Computed values

- (SF6)(F2) (R-3): r²SCAN+rVV10 ΔE_f -1.53 eV/atom
- NiFe2AsTe2 (Cmcm): r²SCAN ΔE_f -0.09 eV/atom
- Ac4AsP3 (Pm-3m): r²SCANh ΔE_f -1.81 eV/atom
- Cr3Nb9S16 (C2/m): r²SCAN ΔE_f -1.25 eV/atom
- In2Zr8N9 (P-6m2): r²SCAN ΔE_f -1.57 eV/atom
- Sc13Zr3N16 (I4/mmm), non-spin-polarized: r²SCAN ΔE_f -2.17 eV/atom
- lithium monoboride (P63/mmc): r²SCAN ΔE_f -0.21 eV/atom
- Cu4Sn3Sb (P-6m2): r²SCAN+rVV10 ΔE_f -0.01 eV/atom
- La4Zn2TaVO12 (P-1): r²SCAN ΔE_f -3.14 eV/atom
- Mg8(TeO4)(SO4)7 (Cmm2): r²SCAN0 ΔE_f -2.09 eV/atom
- CaLaPd6 (P4/mmm): r²SCAN ΔE_f -0.67 eV/atom
- Li2YCuP2 (P3m1): r²SCAN ΔE_f -1.05 eV/atom
- Mo3Ga2N2 (P-6m2): r²SCAN ΔE_f -0.33 eV/atom
- KNi4O8 (R-3m): r²SCAN ΔE_f -1.13 eV/atom
- NbNi6Al (P63/mmc): r²SCAN ΔE_f -0.31 eV/atom
- Ru3OsP4 (Pm): r²SCAN ΔE_f -0.54 eV/atom